* HfNiGe in F-43m, (110) surface plane, 12.3 Å film: vdW-DF3-opt2 ionization potential 4.36 eV
* Ti3NTe in Cmcm, V_Ti^{×} defect (site 1 of 2), 30-atom cell, from the pure elements: DFT-PBEsol formation energy 2.47 eV
* 2H-gallium arsenide: hybrid DFT (HSE06) calculated widest gap near the Fermi level 1.453 eV, calculated gap between filled and empty levels 1.453 eV [lab value: GaAs (cubic, F-43m): band gap = 1.4 eV (298 K)]
* ScMn3S4 in Pm-3m: DFT (r2SCAN) (remark: not the ground state) density 3.989 g/cm³, mean distance to the nearest neighbour 2.601 Å, lattice constant a 5.201 Å, mean distance from Sc to its 6 nearest neighbours 2.601 Å, mean distance from Mn to its 6 nearest neighbours 2.601 Å
* ReCr2O6 in P42/mnm, (001) surface plane, 9.0 Å film: DFT-PBEsol surface energy 1.55 J/m2
* LaI3 (lanthanum iodide) in Cmcm, atomically thin sheet, 3 layers: HISS ionization potential 6.87 eV
* Ag2HgSiSe3Te in Cm, (010) surface, 4.2 Å film: r2SCAN+SOC calculated band gap 1.78 eV
* Mg4SnGe3N8 in P1: hybrid DFT (HSE06) density 4.648 g/cm³, mean distance to the nearest neighbour 1.920 Å, lattice constant a 5.230 Å, lattice constant b 5.593 Å, lattice constant c 6.667 Å, mean distance from Ge to its 4 nearest neighbours 1.866 Å
* URh2Ge2 in P4/nmm, (100) surface, 4.1 Å film: DFT-PBEsol (remark: not the ground state) density of states within about 0.2 eV of the Fermi level 1.421 states/eV per atom, spin polarisation near the Fermi level 61.21 %, largest spin moment on one atom 1.497 μB
* Pd2AuSn4 in R-3m, (10-11) surface plane, 11.2 Å film: optB88-vdW density of states within about 0.2 eV of the Fermi level 0.325 states/eV per atom
* Ru3RhPt in P3m1: rMS-RPBEl density of states within about 0.4 eV of the Fermi level 1.057 states/eV per atom
* ReSTe in F-43m, Rh_Re defect, 1 in 16: DFT (LDA) (remark: doubtful: it includes the strain energy of another functional's geometry) substitution energy 0.89 eV
* HfZrSnN in P-6m2, Zr_i^{×} defect, 32-atom cell, from the pure elements: hybrid DFT (HSE06) (remark: doubtful: it includes the strain energy of another functional's geometry) formation energy 5.52 eV
* UVC2 in Pnma, (100) surface plane, 5.5 Å film: DFT (r2SCAN) (remark: doubtful) surface energy 3.00 J/m2
* TiAl3-type VPt3, As_Pt defect (site 2 of 2), 1 in 24: DFT (r2SCAN) density of states within about 0.4 eV of the Fermi level 0.756 states/eV per atom, spin polarisation near the Fermi level 41.75 %, largest spin moment on one atom 1.519 μB
* Mg3RhAl3Si2 in P31m, Rh_Si^{×} defect, 54-atom cell: BEEF-vdW (remark: doubtful) density of states within about 0.4 eV of the Fermi level 0.315 states/eV per atom
* GeSeTe in C2/m, sheet, 2 layers: DFT (LDA) density of states within about 0.2 eV of the Fermi level 0.432 states/eV per atom
* NbAuAl in P-6m2, (11-20) surface plane, 13.1 Å film: DFT (LDA) (remark: doubtful: it includes the strain energy of another functional's geometry) surface energy 1.99 J/m2
* Ca2RuAgO6 in R3: DFT (r2SCAN) lattice constant a 5.605 Å, lattice constant c 13.82 Å
* Cu6Zn in R-3, (11-20) surface, 10.1 Å film: DFT-PBEsol density of states within about 0.2 eV of the Fermi level 0.314 states/eV per atom
* Cs2BaI4 in C2/m, (010) surface, 5.1 Å film: HISS electron affinity 1.79 eV
* NbMoCu2Al8 in P312, V_Cu^{×} defect (next to 9 Al and 3 Mo), 36-atom cell, from the pure elements: PET-MAD-S 1.6 (machine-learned potential) formation energy 1.37 eV
* Sr2NH in R-3m, (10-10) surface, 6.5 Å film: WC (remark: doubtful: it includes the strain energy of another functional's geometry) surface energy 1.04 J/m2
* ZrPdSi in Pnma, As_Si defect, 1 in 8: mBEEF (remark: doubtful: it includes the strain energy of another functional's geometry) substitution energy -0.20 eV
* Hf3N4 (hafnium(IV) nitride) in C2/m, (001) surface plane, 16.2 Å film: DFT-PBEsol surface energy 1.42 J/m2
* Fr2PdBr6 in Fm-3m: DFT-PBEsol Poisson's ratio (Hill average) 0.266, longitudinal speed of sound in a polycrystal 1.818 km/s, transverse speed of sound in a polycrystal 1.027 km/s, elastic Debye temperature 104.7 K
* NbTi2Si2C5 in P3m1, Ge_Si defect (site 1 of 2), 1 in 8: WC (remark: doubtful: it includes the strain energy of another functional's geometry) substitution energy 1.29 eV
* NbCo2Al3 in P4/mmm, Cd_Al defect (8-fold site), 1 in 12: hybrid DFT (HSE06) density of states within about 0.4 eV of the Fermi level 0.282 states/eV per atom
* HgZnTe2 in I-42d, (110) surface plane, 13.4 Å film: hybrid DFT (HSE06) ionization potential 5.49 eV
* Au3Ag2In3 in C2/m, Sn_In defect (next to 4 Ag and 6 Au), 1 in 9: WC (remark: doubtful: it includes the strain energy of another functional's geometry) substitution energy 0.16 eV
* ZrAgZnSn in Pmmm, Zr_Zn^{×} defect, 32-atom cell, from the pure elements: DFT-PBEsol formation energy 0.26 eV
* Zr8GaCo3 in P422: DFT (r2SCAN) density of states within about 0.4 eV of the Fermi level 1.201 states/eV per atom, shear modulus (Hill average) 19.78 GPa, Young's modulus (Hill average) 56.20 GPa, energy of mixing from Zr2Co and Zr2Ga in the I4/mcm structure 42.26 meV/atom, Poisson's ratio (Hill average) 0.421, longitudinal speed of sound in a polycrystal 4.488 km/s